Simulation summary

In31MoO32 (space group P4mm, tetragonal) / r2SCAN / computed electronic band gap: 0.20 eV
CrO2 (chromium dioxide) (space group Pa-3, cubic) / r2SCAN / mass density: 5.32 g/cm3 / energy above the lowest-energy combination of other phases: 167 meV per atom / atomisation energy per atom: 5.07 eV/atom / DOS at EF: 0.15 per eV per atom [expt.: CrO2 (P42/mnm): cohesive energy = 5.16 eV per atom; CrO2 (rutile, P42/mnm): density = 4.89 g/cm³ (X-ray density)]
ScNb3Mo2N6(11-21) surface (space group P-6, hexagonal) / r2SCAN / surface energy γ: 2.77 J/m^2
antiperovskite Mg3BiN / HSE06 / computed electronic band gap: 1.26 eV
Cs5Cd4As2Te2Br3 (space group P4/mmm, tetragonal) / r2SCAN / modulus of rigidity (G): 10 GPa / Young's modulus (Y): 26 GPa
InSiS3 (space group R-3, rhombohedral) / HSE06 / computed minimum vertical gap between the valence and conduction bands: 2.87 eV
K11Zn8InF28 (space group C2/m, monoclinic) / r²SCAN+rVV10 / E_form: -2.83 eV/atom
MgZrN2(001) surface (space group I4_1/amd, tetragonal) / r2SCAN / ionization energy: 4.06 eV
ordered AlSe0.5S0.5 (space group R3m, rhombohedral) / HSEsol / computed electronic band gap: 2.13 eV
CrPSe3 (space group C2/m) / r2SCAN / maximum magnetic moment on an individual atom: 3.53 Bohr magnetons / saturation magnetisation μ_0M_s: 0.00 T / absolute value of the spin polarization at EF: 0.00 % / magnetic energy difference ΔE = E_other − EFM (lowest-energy other order): -20 meV per magnetic atom
LiIn5Se8 (space group Pmma) / r²SCAN+rVV10 / computed electronic band gap: 0.91 eV
TiW4C5(031) surface (space group Amm2, orthorhombic) / r2SCAN / surface energy γ: 3.24 J/m^2